Calculated properties

Calculations on Ir2CoNi13 in P4/mmm with DFT (r2SCAN) (remark: doubtful: the cell is unstable against strain in DFT) yield an elastic constant C11 of 169.9 GPa, an elastic constant C12 of 284.6 GPa, an elastic constant C13 of 200.8 GPa, an elastic constant C33 of 342.2 GPa and an elastic constant C44 of 157.1 GPa.
Calculations on Cu2Pt3Fe in P4/mmm with hybrid DFT (HSE06) (remark: doubtful: the cell is unstable against strain in DFT) yield an elastic constant C11 of 198.7 GPa, an elastic constant C12 of 220.6 GPa, an elastic constant C13 of 176.5 GPa, an elastic constant C33 of 262.8 GPa and an elastic constant C44 of 103.8 GPa.
With hybrid DFT (HSE06), we obtain for LiPdV2 in P4/mmm (remark: doubtful: the cell is unstable against strain in DFT) an elastic constant C11 of 117.8 GPa, an elastic constant C12 of 203.8 GPa, an elastic constant C13 of 96.80 GPa, an elastic constant C33 of 226.3 GPa and an elastic constant C44 of 62.25 GPa.
Calculations on Li2IrMg in I4/mmm with optB86b-vdW yield an elastic constant C11 of 81.76 GPa, an elastic constant C12 of 91.85 GPa, an elastic constant C13 of 50.58 GPa, an elastic constant C33 of 61.39 GPa and an elastic constant C44 of 37.94 GPa.
Calculations on NiZnC4N4 in P42/mcm with PET-OMat-S (machine-learned potential) yield an elastic constant C11 of 40.38 GPa, an elastic constant C12 of 49.83 GPa, an elastic constant C13 of 62.35 GPa, an elastic constant C33 of 109.5 GPa and an elastic constant C44 of -2.67 GPa.
With PET-OMat-S (machine-learned potential), we obtain for Sn5In2 in R-3m an elastic constant C11 of 46.18 GPa, an elastic constant C12 of 34.02 GPa, an elastic constant C13 of 13.68 GPa, an elastic constant C33 of 37.55 GPa and an elastic constant C44 of 3.15 GPa.
With SevenNet-0 (machine-learned potential), we obtain for Pt4CoAl5 in P4/mmm (on the lattice of Rh4CoAl5) an elastic constant C11 of 186.8 GPa, an elastic constant C12 of 219.7 GPa, an elastic constant C13 of 225.3 GPa, an elastic constant C33 of 255.8 GPa and an elastic constant C44 of 36.31 GPa.
With SevenNet-l3i5 (machine-learned potential), we obtain for Pt3Co4Nb2 in P-3m1 (remark: doubtful: the cell is unstable against strain in DFT) an elastic constant C11 of 265.0 GPa, an elastic constant C12 of 213.5 GPa, an elastic constant C13 of 160.2 GPa, an elastic constant C33 of 334.1 GPa and an elastic constant C44 of 24.67 GPa.
Calculations on Ac2SeTeBr2 in P-3m1 with SevenNet-l3i5 (machine-learned potential) (remark: doubtful: the cell is unstable against strain in DFT) yield an elastic constant C11 of 59.53 GPa, an elastic constant C12 of 95.05 GPa, an elastic constant C13 of 24.64 GPa, an elastic constant C33 of 40.24 GPa and an elastic constant C44 of 15.06 GPa.
With DFT (PBEsol), we obtain for GaPt2Mg in Fm-3m (remark: doubtful: the cell is unstable against strain in DFT) an elastic constant C11 of 120.1 GPa, an elastic constant C12 of 191.1 GPa and an elastic constant C44 of 77.43 GPa.
With SevenNet-0 (machine-learned potential), we obtain for Hg2SnF6 in P-62m an elastic constant C11 of 19.59 GPa, an elastic constant C12 of 28.82 GPa, an elastic constant C13 of 37.28 GPa, an elastic constant C33 of 96.52 GPa and an elastic constant C44 of 20.09 GPa.
With PET-OMat-S (machine-learned potential), we obtain for Ag5CoAl4 in P4/mmm an elastic constant C11 of 65.60 GPa, an elastic constant C12 of 91.11 GPa, an elastic constant C13 of 82.12 GPa, an elastic constant C33 of 160.6 GPa and an elastic constant C44 of 36.56 GPa.
Calculations on TiCu2F6 in P-31m with DFT (PBEsol) (remark: doubtful: the cell is unstable against strain in DFT) yield an elastic constant C11 of 99.11 GPa, an elastic constant C12 of 84.72 GPa, an elastic constant C13 of 88.74 GPa, an elastic constant C33 of 128.1 GPa and an elastic constant C44 of -27.53 GPa.
Calculations on ZnS in P4_2/mnm with DFT (r2SCAN) yield an elastic constant C11 of 75.07 GPa, an elastic constant C12 of 76.30 GPa, an elastic constant C13 of 56.04 GPa, an elastic constant C33 of 143.3 GPa and an elastic constant C44 of 28.15 GPa.
Calculations on GaCuMn2 in F-43m with PET-OMat-S (machine-learned potential) yield an elastic constant C11 of 110.1 GPa, an elastic constant C12 of 112.0 GPa and an elastic constant C44 of 81.35 GPa.
With DFT (r2SCAN), we obtain for Mg2CdBN3 in P63/mmc (on the lattice of Mg2ZnBN3) an elastic constant C11 of 238.2 GPa, an elastic constant C12 of 260.3 GPa, an elastic constant C13 of 84.20 GPa, an elastic constant C33 of 307.4 GPa and an elastic constant C44 of 6.71 GPa.
Calculations on W2TaHfGe2 in P4mm with DFT (r2SCAN) (remark: doubtful: the cell is unstable against strain in DFT) yield an elastic constant C11 of 206.2 GPa, an elastic constant C12 of 280.7 GPa, an elastic constant C13 of 130.8 GPa, an elastic constant C33 of 391.0 GPa and an elastic constant C44 of 71.12 GPa.
Calculations on MoSrS4 in I4_1/amd with PET-OMAD-S (machine-learned potential) yield an elastic constant C11 of 50.80 GPa, an elastic constant C12 of 10.55 GPa, an elastic constant C13 of 18.14 GPa, an elastic constant C33 of 82.69 GPa and an elastic constant C44 of 8.19 GPa.
With PET-OMat-S (machine-learned potential), we obtain for InFeLa2 in P4/mmm (remark: doubtful: it relaxed to a cell whose proportions differ from the given one's by over 8%) an elastic constant C11 of 65.13 GPa, an elastic constant C12 of 23.71 GPa, an elastic constant C13 of 26.59 GPa, an elastic constant C33 of 56.70 GPa and an elastic constant C44 of -13.13 GPa.
With DFT (PBEsol), we obtain for TaAsSe in P4/nmm (remark: doubtful: the cell is unstable against strain in DFT) an elastic constant C11 of 104.1 GPa, an elastic constant C12 of 167.0 GPa, an elastic constant C13 of 102.9 GPa, an elastic constant C33 of 216.8 GPa and an elastic constant C44 of 1.97 GPa.
With rVV10, we obtain for CClP in I4mm an elastic constant C11 of 5.25 GPa, an elastic constant C12 of 7.27 GPa, an elastic constant C13 of 2.27 GPa, an elastic constant C33 of 18.09 GPa and an elastic constant C44 of -1.84 GPa.
With EAM (force field), we obtain for Al5Ag2Ta in I4/mmm an elastic constant C11 of 91.94 GPa, an elastic constant C12 of 96.16 GPa, an elastic constant C13 of 62.32 GPa, an elastic constant C33 of 57.87 GPa and an elastic constant C44 of 28.75 GPa.
With PET-OMat-S (machine-learned potential), we obtain for NaCrTe2 in R-3m (on the lattice of AgCrTe2) an elastic constant C11 of 64.54 GPa, an elastic constant C12 of 24.32 GPa, an elastic constant C33 of 147.5 GPa and an elastic constant C44 of -20.75 GPa.
Calculations on NbVO5 in P4/nmm with SevenNet-0+D3(BJ) (machine-learned potential) (remark: doubtful: it relaxed to a cell whose proportions differ from the given one's by over 8%) yield an elastic constant C11 of 125.4 GPa, an elastic constant C12 of 135.3 GPa, an elastic constant C13 of 50.87 GPa, an elastic constant C33 of 65.72 GPa and an elastic constant C44 of 27.15 GPa.